Relaxed structures from a DFT study of Cu substituting for Ti at the Σ13 (510)[001] symmetric tilt grain boundary in rock-salt TiN

They can include metastable forms and reference structures, such as a clean host or a free molecule. Learned potentials proposed many of the starting structures, and made any amorphous part.

A periodic cell (CuN64Ti63), relaxed in r2SCAN:
128
Lattice="0 8.4644 8.4644 8.4644 0 8.4644 8.4644 8.4644 0" pbc="T T T"
Ti 2.093 2.096 0.002
Ti 4.231 4.232 0.001
Ti 6.368 6.369 0
N 2.114 2.116 2.116
N 4.231 4.232 2.116
Ti 6.351 4.236 2.113
N 6.348 6.349 2.116
Ti 8.463 6.37 2.097
Ti 6.367 8.464 2.098
Ti 10.561 8.465 2.099
N 8.463 8.465 2.184
Ti 4.231 0.001 4.233
N 4.231 2.115 4.233
N 2.114 4.233 4.233
Ti 4.23 4.233 4.232
N 6.348 4.232 4.233
Ti 8.463 4.232 4.233
N 4.231 6.351 4.233
Ti 6.351 6.352 4.232
N 8.463 6.351 4.23
Ti 10.575 6.352 4.232
Ti 4.231 8.465 4.233
N 6.349 8.465 4.229
N 10.576 8.465 4.229
Ti 6.352 10.577 4.232
N 8.464 10.578 4.23
Ti 10.574 10.577 4.231
Ti 8.463 12.697 4.233
Ti 8.464 8.464 4.281
N 6.348 2.116 6.35
N 6.346 6.347 6.348
Ti 8.464 6.346 6.346
N 10.581 6.347 6.348
Ti 6.344 8.465 6.346
Ti 10.584 8.465 6.345
N 6.346 10.582 6.348
Ti 8.463 10.583 6.347
N 10.581 10.582 6.348
Ti 8.463 2.095 6.37
N 4.231 4.232 6.35
Ti 6.351 4.231 6.353
N 8.463 4.229 6.351
Ti 10.576 4.229 6.353
N 2.114 6.349 6.35
Ti 0 6.369 6.37
Ti 4.227 6.352 6.352
Ti 12.697 6.351 6.353
N 4.227 8.464 6.352
N 8.463 8.465 6.365
N 12.7 8.465 6.352
Ti 14.829 8.465 6.367
Ti 4.23 10.578 6.353
Ti 12.697 10.578 6.352
Ti 6.351 12.699 6.353
N 8.463 12.701 6.351
Ti 10.576 12.699 6.353
Ti 6.369 2.097 8.465
N 8.463 2.181 8.465
N 6.35 4.228 8.465
N 10.576 4.229 8.465
Ti 8.463 4.281 8.465
Ti 6.344 6.346 8.465
Ti 10.582 6.347 8.466
N 4.226 6.352 8.465
N 8.463 6.364 8.465
N 12.7 6.351 8.465
N 2.18 8.465 8.465
Ti 4.281 8.465 8.466
N 6.364 8.465 8.465
Ti 8.463 8.466 8.466
N 10.563 8.465 8.466
Ti 12.645 8.465 8.464
N 14.746 8.465 8.465
N 4.226 10.579 8.465
Ti 6.344 10.583 8.465
N 8.463 10.566 8.465
Ti 10.583 10.584 8.466
N 12.7 10.578 8.465
Ti 8.463 12.647 8.466
N 6.35 12.701 8.466
N 10.577 12.701 8.465
Ti 12.696 12.697 8.466
N 8.463 14.747 8.466
Ti 10.559 14.833 8.465
Cu 8.462 16.917 8.459
Ti 6.351 4.231 10.578
N 8.463 4.229 10.58
Ti 10.575 4.231 10.577
N 6.346 6.347 10.583
Ti 8.464 6.346 10.584
N 10.58 6.347 10.582
Ti 4.229 6.351 10.578
Ti 12.697 6.351 10.578
N 4.227 8.464 10.579
Ti 6.343 8.464 10.586
N 8.463 8.464 10.566
Ti 10.583 8.465 10.585
N 12.7 8.465 10.579
Ti 4.229 10.579 10.578
N 6.346 10.582 10.583
Ti 8.463 10.583 10.585
N 10.58 10.583 10.583
Ti 12.699 10.578 10.578
N 14.812 10.58 10.58
Ti 16.926 10.559 10.559
N 8.463 12.701 10.579
Ti 10.576 12.699 10.578
N 12.695 12.697 10.58
N 10.579 14.813 10.581
Ti 8.463 8.466 12.649
Ti 6.352 6.352 12.7
N 8.463 6.351 12.701
Ti 10.575 6.352 12.698
N 6.35 8.465 12.702
N 10.577 8.465 12.702
Ti 6.352 10.577 12.699
N 8.463 10.579 12.701
Ti 10.575 10.577 12.699
N 12.695 10.579 12.698
N 10.578 12.697 12.697
Ti 12.696 12.696 12.698
N 14.813 12.697 12.697
N 12.695 14.815 12.697
N 8.463 8.465 14.746
Ti 10.56 8.466 14.832
N 10.578 10.581 14.815
N 12.696 12.697 14.815
N 14.812 14.814 14.814

A periodic cell (CuN116Ti115), relaxed in r2SCAN with the first 24 atoms held:
232
Lattice="8.4644 0 0 4.2322 10.79 0 0 0 26.5496" pbc="T T T"
Ti 3.174 7.291 0.966
Ti 7.406 7.291 0.966
N 5.29 7.419 0.962
N 9.522 7.419 0.962
N 3.174 5.311 1.123
N 7.406 5.311 1.123
Ti 5.29 5.276 1.252
Ti 9.522 5.276 1.252
N 5.29 3.239 1.567
N 9.522 3.239 1.567
Ti 3.174 3.274 1.737
Ti 7.406 3.274 1.737
Ti 5.29 3.274 24.813
Ti 9.522 3.274 24.813
N 3.174 3.239 24.982
N 7.406 3.239 24.982
Ti 3.174 5.276 25.298
Ti 7.406 5.276 25.298
N 5.29 5.311 25.427
N 9.522 5.311 25.427
Ti 5.29 7.291 25.583
Ti 9.522 7.291 25.583
N 3.174 7.419 25.588
N 7.406 7.419 25.588
N 3.175 1.227 2.017
N 7.407 1.226 2.02
Ti 1.053 1.264 2.187
Ti 5.295 1.263 2.187
N 5.289 10.004 2.497
N 9.525 10.004 2.497
Ti 7.407 10.062 2.61
Ti 11.639 10.062 2.62
N 3.175 7.922 2.925
N 7.407 7.92 2.921
Ti 5.286 7.964 2.866
Ti 9.527 7.964 2.866
Ti 3.174 5.805 3.342
N 5.29 5.803 3.288
Ti 7.407 5.803 3.343
N 9.523 5.803 3.288
N 3.174 3.73 3.698
Ti 5.29 3.748 3.733
N 7.406 3.729 3.7
Ti 9.523 3.748 3.732
N 1.058 1.662 4.135
N 5.291 1.662 4.135
Ti 3.174 1.682 4.168
Ti 7.407 1.682 4.171
N 7.407 10.379 4.543
Ti 5.289 10.371 4.612
Ti 9.524 10.371 4.612
N 11.639 10.385 4.577
N 5.291 8.31 4.999
Ti 7.406 8.296 4.959
N 9.523 8.31 4.999
Ti 11.639 8.295 4.964
N 3.175 6.232 5.412
Ti 5.29 6.227 5.363
N 7.407 6.23 5.412
Ti 9.523 6.227 5.363
Ti 7.407 4.146 5.786
Ti 3.174 4.151 5.785
N 5.29 4.163 5.824
N 9.523 4.163 5.824
Ti 1.056 2.087 6.205
N 3.175 2.09 6.233
Ti 5.292 2.086 6.204
N 7.407 2.089 6.237
N 1.06 0.01 6.644
Ti 3.175 0 6.563
N 5.289 0.01 6.644
Ti 7.407 0.007 6.631
N 7.407 8.717 7.05
Ti 5.296 8.729 7.104
Ti 9.518 8.729 7.103
N 11.639 8.72 7.051
N 5.292 6.642 7.463
Ti 7.406 6.64 7.503
N 9.521 6.643 7.463
Ti 3.175 6.657 7.513
N 3.174 4.57 7.874
Ti 5.289 4.579 7.934
N 7.407 4.566 7.87
Ti 9.524 4.58 7.934
N 1.06 2.491 8.289
Ti 3.176 2.486 8.341
N 5.289 2.49 8.289
Ti 7.405 2.498 8.332
N 3.175 0.41 8.628
Ti 1.129 0.422 8.68
Ti 5.22 0.422 8.679
N 7.407 0.413 8.71
Ti 11.64 9.13 9.117
Ti 7.406 9.181 9.115
N 5.297 9.151 9.151
N 9.517 9.151 9.151
Ti 5.297 7.076 9.546
Ti 9.517 7.075 9.546
N 3.176 7.099 9.576
N 7.408 7.087 9.581
Ti 7.407 5 9.938
Ti 3.175 5.053 9.934
N 5.29 5.006 9.99
N 9.525 5.005 9.991
N 3.175 2.931 10.336
Ti 5.275 2.757 10.406
Ti 9.538 2.758 10.405
N 7.406 2.868 10.357
Ti 7.407 0.698 10.678
N 0.999 0.806 10.759
N 5.349 0.806 10.761
Cu 3.182 0.693 11.023
Ti 5.345 9.542 11.093
Ti 9.472 9.541 11.092
N 7.406 9.501 11.252
N 11.638 9.578 11.258
Ti 3.175 7.52 11.543
Ti 7.408 7.475 11.558
N 5.294 7.559 11.711
N 9.519 7.559 11.711
Ti 5.291 5.517 12.011
Ti 9.523 5.517 12.011
N 3.175 5.483 12.148
N 7.407 5.472 12.147
N 5.286 3.371 12.303
N 9.528 3.371 12.303
Ti 3.175 3.503 12.28
Ti 7.407 3.504 12.3
N 3.174 3.371 14.226
N 7.407 3.363 14.229
Ti 5.285 3.497 14.233
Ti 9.528 3.497 14.233
N 5.29 5.473 14.395
N 9.523 5.473 14.395
Ti 3.175 5.508 14.522
Ti 7.407 5.507 14.525
N 3.175 7.547 14.84
N 7.407 7.546 14.838
Ti 5.289 7.51 15.008
Ti 9.524 7.51 15.008
N 5.29 9.563 15.29
N 9.523 9.563 15.29
Ti 7.407 9.53 15.459
Ti 11.639 9.531 15.46
N 3.174 0.783 15.763
N 7.406 0.784 15.764
Ti 1.057 0.727 15.883
Ti 5.291 0.727 15.883
Ti 3.174 2.809 16.135
Ti 7.406 2.815 16.14
N 5.29 2.869 16.189
N 9.523 2.868 16.189
N 3.174 4.989 16.555
Ti 5.289 4.985 16.608
N 7.406 4.988 16.556
Ti 9.523 4.986 16.608
Ti 3.174 7.048 17.006
Ti 7.407 7.047 17.002
N 5.29 7.061 16.967
N 9.523 7.061 16.967
Ti 5.29 9.11 17.438
N 7.407 9.13 17.405
Ti 9.523 9.11 17.438
N 11.639 9.131 17.405
N 1.059 0.405 17.846
N 5.291 0.405 17.846
Ti 3.174 0.418 17.877
Ti 7.406 0.419 17.876
Ti 1.058 2.495 18.229
Ti 5.29 2.495 18.229
N 3.174 2.482 18.264
N 7.406 2.481 18.267
Ti 3.174 4.565 18.631
Ti 7.406 4.565 18.629
N 5.29 4.56 18.68
N 9.522 4.56 18.68
Ti 5.291 6.641 19.043
Ti 9.523 6.641 19.043
N 3.174 6.63 19.088
N 7.406 6.63 19.088
N 5.29 8.705 19.502
Ti 7.406 8.707 19.462
N 9.522 8.705 19.502
Ti 11.639 8.707 19.462
Ti 5.29 10.788 19.909
N 7.406 10.787 19.909
Ti 9.523 10.788 19.909
N 11.639 10.787 19.909
N 1.058 2.08 20.316
N 5.29 2.08 20.316
Ti 3.174 2.077 20.356
Ti 7.406 2.077 20.356
N 3.174 4.155 20.731
N 7.407 4.155 20.731
Ti 5.29 4.142 20.775
Ti 9.522 4.142 20.775
N 5.291 6.224 21.139
N 9.523 6.224 21.139
Ti 3.174 6.219 21.188
Ti 7.406 6.219 21.19
Ti 5.291 8.29 21.587
N 7.407 8.303 21.552
Ti 9.523 8.29 21.587
N 11.639 8.303 21.552
Ti 7.406 10.366 21.942
Ti 11.638 10.366 21.942
N 5.29 10.38 21.972
N 9.522 10.38 21.972
Ti 1.058 1.675 22.381
N 3.174 1.654 22.414
Ti 5.29 1.675 22.381
N 7.406 1.654 22.414
Ti 3.174 3.738 22.815
Ti 7.406 3.738 22.816
N 5.29 3.723 22.853
N 9.522 3.723 22.853
Ti 5.29 5.798 23.211
Ti 9.523 5.798 23.211
N 3.174 5.796 23.264
N 7.407 5.796 23.264
N 5.29 7.916 23.626
N 9.523 7.916 23.626
Ti 3.174 7.971 23.678
Ti 7.407 7.97 23.677
Ti 5.29 10.058 23.936
Ti 9.522 10.058 23.935
N 7.407 10 24.053
N 11.639 10.001 24.054
Ti 3.174 1.254 24.359
Ti 7.406 1.254 24.359
N 1.058 1.222 24.529
N 5.29 1.222 24.529

A periodic cell (CuN116Ti115), relaxed in r2SCAN with the first 24 atoms held:
232
Lattice="8.4644 0 0 4.2322 10.79 0 0 0 26.5496" pbc="T T T"
Ti 3.174 7.291 0.966
Ti 7.406 7.291 0.966
N 5.29 7.419 0.962
N 9.522 7.419 0.962
N 3.174 5.311 1.123
N 7.406 5.311 1.123
Ti 5.29 5.276 1.252
Ti 9.522 5.276 1.252
N 5.29 3.239 1.567
N 9.522 3.239 1.567
Ti 3.174 3.274 1.737
Ti 7.406 3.274 1.737
Ti 5.29 3.274 24.813
Ti 9.522 3.274 24.813
N 3.174 3.239 24.982
N 7.406 3.239 24.982
Ti 3.174 5.276 25.298
Ti 7.406 5.276 25.298
N 5.29 5.311 25.427
N 9.522 5.311 25.427
Ti 5.29 7.291 25.583
Ti 9.522 7.291 25.583
N 3.174 7.419 25.588
N 7.406 7.419 25.588
N 3.174 1.225 2.034
N 7.407 1.224 2.027
Ti 1.056 1.258 2.196
Ti 5.291 1.258 2.196
N 5.292 10.004 2.502
N 9.522 10.004 2.501
Ti 7.407 10.06 2.619
Ti 11.638 10.061 2.62
N 3.174 7.92 2.927
N 7.406 7.921 2.927
Ti 5.291 7.972 2.876
Ti 9.522 7.972 2.876
Ti 3.174 5.805 3.343
N 5.29 5.801 3.292
Ti 7.406 5.806 3.338
N 9.522 5.801 3.292
N 3.174 3.729 3.699
Ti 5.29 3.744 3.737
N 7.406 3.73 3.702
Ti 9.522 3.743 3.737
N 1.057 1.662 4.141
N 5.291 1.661 4.141
Ti 3.174 1.683 4.187
Ti 7.406 1.68 4.175
Ti 5.288 10.374 4.612
N 7.406 10.385 4.584
Ti 9.525 10.374 4.612
N 11.638 10.386 4.587
N 5.29 8.31 5.005
Ti 7.406 8.293 4.966
N 9.523 8.31 5.005
Ti 11.639 8.294 4.967
N 3.174 6.233 5.419
Ti 5.29 6.226 5.373
N 7.407 6.233 5.417
Ti 9.522 6.226 5.373
Ti 3.174 4.157 5.779
N 5.288 4.165 5.829
Ti 7.406 4.159 5.789
N 9.525 4.165 5.828
Ti 1.053 2.091 6.201
N 3.174 2.091 6.237
Ti 5.295 2.09 6.2
N 7.406 2.091 6.238
N 1.058 0.01 6.647
N 5.29 0.01 6.647
Ti 3.175 0.001 6.655
Ti 7.406 0.004 6.652
Ti 5.288 8.72 7.097
N 7.406 8.713 7.054
Ti 9.525 8.72 7.097
N 11.639 8.714 7.054
N 5.288 6.639 7.475
N 9.524 6.639 7.475
Ti 3.175 6.653 7.526
Ti 7.406 6.654 7.526
N 3.174 4.574 7.91
Ti 5.277 4.57 7.935
N 7.406 4.579 7.883
Ti 9.536 4.569 7.934
N 1.063 2.499 8.296
Ti 3.174 2.501 8.287
N 5.284 2.499 8.296
Ti 7.406 2.515 8.323
Ti 1.062 0.45 8.677
N 3.174 0.42 8.712
Ti 5.286 0.449 8.678
N 7.406 0.422 8.708
Ti 7.407 9.128 9.12
Ti 11.638 9.128 9.12
N 5.29 9.147 9.151
N 9.522 9.147 9.15
Ti 5.292 7.048 9.561
Ti 9.521 7.048 9.561
N 3.175 7.073 9.6
N 7.407 7.081 9.597
Ti 3.175 4.986 10.048
N 5.286 5.003 10.017
Ti 7.406 5.007 9.952
N 9.527 5.003 10.017
N 3.174 2.874 10.386
Ti 5.284 2.864 10.445
N 7.406 2.886 10.366
Ti 9.529 2.864 10.443
Ti 3.175 0.749 10.676
Ti 7.406 0.742 10.667
N 1.056 0.813 10.784
N 5.291 0.813 10.784
Ti 5.295 9.553 11.091
Ti 9.519 9.553 11.091
N 7.406 9.585 11.269
N 11.638 9.612 11.276
Ti 3.175 7.587 11.539
Ti 7.407 7.542 11.551
N 5.292 7.566 11.719
N 9.521 7.566 11.72
Ti 5.227 5.533 12.074
Ti 9.587 5.534 12.075
N 7.407 5.494 12.159
N 3.175 5.584 12.184
N 5.385 3.425 12.302
N 9.429 3.425 12.302
Ti 7.407 3.526 12.322
Cu 3.166 2.95 12.362
N 3.175 3.414 14.225
N 7.406 3.376 14.229
Ti 5.24 3.504 14.2
Ti 9.572 3.503 14.2
Ti 3.174 5.529 14.303
N 5.287 5.479 14.376
N 9.526 5.479 14.375
Ti 7.407 5.513 14.502
N 3.175 7.538 14.827
N 7.407 7.547 14.825
Ti 5.282 7.511 14.99
Ti 9.529 7.511 14.99
N 5.288 9.563 15.279
N 9.524 9.563 15.279
Ti 7.407 9.525 15.449
Ti 11.639 9.54 15.452
N 3.174 0.78 15.755
N 7.405 0.789 15.753
Ti 1.062 0.728 15.873
Ti 5.287 0.728 15.873
Ti 3.174 2.798 16.129
Ti 7.406 2.827 16.129
N 5.284 2.867 16.168
N 9.528 2.866 16.168
N 3.174 4.988 16.545
N 7.406 4.988 16.539
Ti 5.266 4.981 16.592
Ti 9.547 4.981 16.591
N 5.288 7.056 16.949
N 9.524 7.056 16.949
Ti 3.174 7.031 16.992
Ti 7.406 7.038 16.987
Ti 5.285 9.104 17.424
N 7.406 9.125 17.393
Ti 9.527 9.105 17.424
N 11.638 9.126 17.393
N 1.059 0.402 17.835
N 5.29 0.403 17.835
Ti 3.174 0.414 17.869
Ti 7.406 0.417 17.863
Ti 1.055 2.496 18.219
Ti 5.292 2.495 18.219
N 3.174 2.481 18.254
N 7.406 2.481 18.255
Ti 7.406 4.565 18.616
Ti 3.174 4.553 18.651
N 5.289 4.559 18.666
N 9.523 4.559 18.666
Ti 5.29 6.638 19.028
Ti 9.523 6.638 19.027
N 3.174 6.625 19.073
N 7.406 6.627 19.076
Ti 7.406 8.704 19.447
N 5.29 8.702 19.492
N 9.523 8.702 19.492
Ti 11.638 8.706 19.452
Ti 5.29 10.786 19.902
N 7.406 10.785 19.9
Ti 9.523 10.785 19.902
N 11.638 10.787 19.9
N 1.058 2.079 20.309
Ti 3.174 2.078 20.342
N 5.29 2.079 20.309
Ti 7.406 2.077 20.344
N 3.174 4.151 20.731
N 7.406 4.153 20.724
Ti 5.294 4.142 20.764
Ti 9.518 4.142 20.764
N 5.29 6.222 21.132
N 9.523 6.222 21.131
Ti 3.174 6.22 21.177
Ti 7.406 6.217 21.18
N 7.407 8.302 21.544
N 11.639 8.302 21.545
Ti 5.292 8.287 21.582
Ti 9.522 8.287 21.582
Ti 7.406 10.365 21.933
Ti 11.638 10.364 21.934
N 5.29 10.379 21.964
N 9.522 10.379 21.964
Ti 1.058 1.674 22.378
N 3.174 1.654 22.407
Ti 5.29 1.674 22.378
N 7.406 1.654 22.405
Ti 3.174 3.74 22.805
N 5.29 3.723 22.848
Ti 7.406 3.737 22.811
N 9.522 3.723 22.848
Ti 5.291 5.797 23.21
Ti 9.522 5.797 23.21
N 3.174 5.797 23.259
N 7.406 5.796 23.259
N 5.29 7.915 23.622
N 9.522 7.915 23.622
Ti 3.174 7.967 23.673
Ti 7.406 7.968 23.674
Ti 5.291 10.057 23.928
Ti 9.522 10.057 23.928
N 7.407 10.001 24.045
N 11.639 10 24.045
Ti 3.173 1.254 24.355
Ti 7.406 1.255 24.354
N 1.058 1.221 24.524
N 5.29 1.221 24.524

A periodic cell (CuN116Ti115), relaxed in r2SCAN with the first 24 atoms held:
232
Lattice="8.4644 0 0 4.2322 10.79 0 0 0 26.5496" pbc="T T T"
Ti 3.174 7.291 0.966
Ti 7.406 7.291 0.966
N 5.29 7.419 0.962
N 9.522 7.419 0.962
N 3.174 5.311 1.123
N 7.406 5.311 1.123
Ti 5.29 5.276 1.252
Ti 9.522 5.276 1.252
N 5.29 3.239 1.567
N 9.522 3.239 1.567
Ti 3.174 3.274 1.737
Ti 7.406 3.274 1.737
Ti 5.29 3.274 24.813
Ti 9.522 3.274 24.813
N 3.174 3.239 24.982
N 7.406 3.239 24.982
Ti 3.174 5.276 25.298
Ti 7.406 5.276 25.298
N 5.29 5.311 25.427
N 9.522 5.311 25.427
Ti 5.29 7.291 25.583
Ti 9.522 7.291 25.583
N 3.174 7.419 25.588
N 7.406 7.419 25.588
N 3.175 1.218 2.03
N 7.407 1.219 2.03
Ti 1.058 1.253 2.201
Ti 5.289 1.253 2.201
N 5.291 9.998 2.513
N 9.522 9.998 2.513
Ti 7.407 10.055 2.629
Ti 11.639 10.058 2.631
N 3.174 7.916 2.927
N 7.406 7.915 2.931
Ti 5.292 7.966 2.872
Ti 9.521 7.966 2.872
N 5.291 5.793 3.288
N 9.522 5.793 3.288
Ti 3.174 5.799 3.357
Ti 7.406 5.8 3.351
N 3.174 3.719 3.7
Ti 5.29 3.732 3.729
N 7.406 3.72 3.702
Ti 9.523 3.732 3.73
N 1.058 1.65 4.148
N 5.29 1.65 4.149
Ti 3.174 1.67 4.182
Ti 7.407 1.669 4.182
Ti 5.291 10.36 4.627
N 7.406 10.375 4.594
Ti 9.522 10.36 4.626
N 11.638 10.375 4.594
N 5.29 8.297 5.013
Ti 7.407 8.286 4.972
N 9.523 8.297 5.013
Ti 11.638 8.291 4.969
N 3.174 6.211 5.386
Ti 5.295 6.214 5.371
N 7.407 6.217 5.418
Ti 9.517 6.213 5.372
Ti 3.174 4.128 5.78
N 5.289 4.149 5.828
Ti 7.406 4.13 5.783
N 9.523 4.149 5.828
Ti 1.056 2.072 6.205
N 3.174 2.07 6.245
Ti 5.292 2.071 6.205
N 7.407 2.071 6.249
N 5.289 10.779 6.661
Ti 7.407 10.775 6.668
N 9.523 10.779 6.661
Ti 11.638 10.782 6.658
Ti 5.288 8.697 7.122
N 7.406 8.694 7.066
Ti 9.525 8.697 7.123
N 11.639 8.698 7.077
Ti 3.174 6.609 7.425
N 5.288 6.622 7.482
Ti 7.407 6.632 7.503
N 9.524 6.622 7.482
N 3.174 4.556 7.88
Ti 5.294 4.564 7.941
N 7.406 4.562 7.879
Ti 9.519 4.564 7.941
N 1.058 2.473 8.296
Ti 3.174 2.485 8.332
N 5.29 2.473 8.296
Ti 7.406 2.505 8.341
Ti 1.049 0.41 8.696
N 3.175 0.388 8.724
Ti 5.299 0.411 8.696
N 7.406 0.38 8.739
Ti 7.404 9.089 9.138
Ti 11.64 9.016 9.181
N 5.285 9.117 9.177
N 9.527 9.117 9.177
N 3.174 7.025 9.507
Ti 5.198 7.044 9.584
Ti 9.614 7.043 9.584
N 7.407 7.056 9.597
Ti 3.174 5.036 9.969
N 5.288 4.989 10.011
Ti 7.407 4.995 9.958
N 9.526 4.989 10.011
Ti 5.279 2.8 10.421
Ti 9.534 2.801 10.42
N 3.174 2.861 10.358
N 7.406 2.874 10.361
Ti 3.174 0.702 10.686
Ti 7.406 0.729 10.7
N 1.049 0.775 10.799
N 5.298 0.775 10.799
Ti 5.29 9.494 11.125
Ti 9.524 9.493 11.124
N 7.405 9.545 11.287
N 11.638 9.596 11.293
Ti 7.406 7.52 11.553
N 5.351 7.507 11.698
N 9.458 7.508 11.696
Ti 5.25 5.558 12.031
Ti 9.562 5.558 12.031
N 3.174 5.348 12.16
N 7.406 5.465 12.155
Ti 3.174 3.408 12.327
N 5.29 3.36 12.323
N 9.523 3.36 12.323
Ti 7.406 3.491 12.311
Cu 11.649 8.384 12.818
N 3.174 3.373 14.248
N 7.407 3.383 14.239
Ti 5.298 3.514 14.243
Ti 9.515 3.514 14.243
Ti 3.174 5.522 14.427
N 5.291 5.498 14.377
N 9.522 5.498 14.376
Ti 7.408 5.527 14.494
N 3.175 7.615 14.666
N 7.407 7.579 14.806
Ti 5.314 7.545 14.963
Ti 9.502 7.545 14.964
N 5.302 9.598 15.294
N 9.513 9.598 15.293
Ti 11.64 9.602 15.423
Ti 7.407 9.569 15.453
N 3.174 0.816 15.767
N 7.406 0.82 15.753
Ti 1.067 0.759 15.882
Ti 5.283 0.759 15.882
Ti 7.406 2.838 16.151
Ti 3.174 2.85 16.155
N 5.291 2.898 16.198
N 9.523 2.898 16.198
N 3.175 5.021 16.529
N 7.407 5.017 16.545
Ti 5.28 5.023 16.598
Ti 9.534 5.023 16.598
N 5.29 7.092 16.936
N 9.524 7.092 16.936
Ti 3.176 7.075 16.974
Ti 7.407 7.072 16.98
Ti 5.281 9.13 17.421
Ti 9.533 9.13 17.421
N 7.407 9.155 17.395
N 11.639 9.154 17.376
N 1.059 0.427 17.842
N 5.291 0.427 17.842
Ti 3.174 0.442 17.876
Ti 7.407 0.436 17.869
Ti 1.057 2.521 18.232
Ti 5.292 2.521 18.232
N 3.174 2.503 18.269
N 7.406 2.504 18.267
Ti 3.174 4.588 18.625
Ti 7.407 4.59 18.623
N 5.29 4.585 18.669
N 9.523 4.585 18.669
Ti 5.293 6.662 19.024
Ti 9.521 6.663 19.023
N 3.175 6.655 19.056
N 7.407 6.651 19.074
Ti 11.639 8.729 19.448
N 5.29 8.723 19.489
Ti 7.407 8.724 19.453
N 9.523 8.723 19.489
Ti 1.06 0.015 19.905
N 3.175 0.014 19.905
Ti 5.29 0.015 19.905
N 7.407 0.014 19.903
N 1.058 2.098 20.314
N 5.291 2.097 20.314
Ti 7.406 2.092 20.349
Ti 3.175 2.095 20.351
N 3.175 4.173 20.726
N 7.407 4.171 20.726
Ti 5.291 4.161 20.767
Ti 9.522 4.161 20.767
N 5.291 6.239 21.128
N 9.523 6.239 21.128
Ti 3.175 6.236 21.181
Ti 7.406 6.235 21.185
N 7.407 8.315 21.545
N 11.639 8.316 21.543
Ti 5.29 8.301 21.578
Ti 9.524 8.301 21.578
Ti 7.407 10.375 21.935
Ti 11.639 10.373 21.934
N 5.29 10.391 21.966
N 9.522 10.391 21.966
Ti 1.058 1.687 22.376
N 3.174 1.665 22.41
Ti 5.29 1.686 22.376
N 7.406 1.665 22.409
N 5.29 3.733 22.849
N 9.522 3.733 22.849
Ti 3.174 3.75 22.811
Ti 7.406 3.751 22.812
Ti 5.29 5.806 23.206
Ti 9.523 5.806 23.206
N 3.175 5.806 23.257
N 7.407 5.806 23.26
N 5.29 7.924 23.623
N 9.523 7.923 23.623
Ti 3.175 7.974 23.675
Ti 7.407 7.975 23.674
Ti 5.29 10.064 23.928
Ti 9.523 10.064 23.928
N 7.407 10.006 24.048
N 11.639 10.006 24.047
Ti 3.174 1.26 24.354
Ti 7.406 1.261 24.354
N 1.058 1.226 24.524
N 5.29 1.226 24.524
